First-principles data

We ran r²SCAN on double perovskite LiSm2OsO6 (at a temperature of 300 K) and found that its cubic anharmonicity of the forces at classical thermal amplitudes as a percentage of the harmonic term is 16, its percentage share of four-phonon interactions in the scattering of heat-conducting phonons is 8 and its percent of lattice heat conduction due to interband phonon tunneling is 9.

We ran r²SCAN on Ca1 O4 Rh2 in Fd-3m, No. 227 (at a temperature of 300 K) and found that its cubic anharmonicity of the forces at classical thermal amplitudes as a percentage of the harmonic term is 15, its percentage share of four-phonon interactions in the scattering of heat-conducting phonons is 4 and its percent of lattice heat conduction due to interband phonon tunneling is 5.

We ran r²SCAN on Er1 Li1 O12 P4 in C2/c, No. 15 (at a temperature of 300 K) and found that its cubic anharmonicity of the forces at classical thermal amplitudes as a percentage of the harmonic term is 13, its percentage share of four-phonon interactions in the scattering of heat-conducting phonons is 12 and its percent of lattice heat conduction due to interband phonon tunneling is 14.

When B4 Fe1 O7 in P21/m, No. 11 (at a temperature of 300 K) is calculated with r2SCAN+U, the cubic anharmonicity of the forces at classical thermal amplitudes as a percentage of the harmonic term is 10, the percentage share of four-phonon interactions in the scattering of heat-conducting phonons is 6 and the percent of lattice heat conduction due to interband phonon tunneling is 6.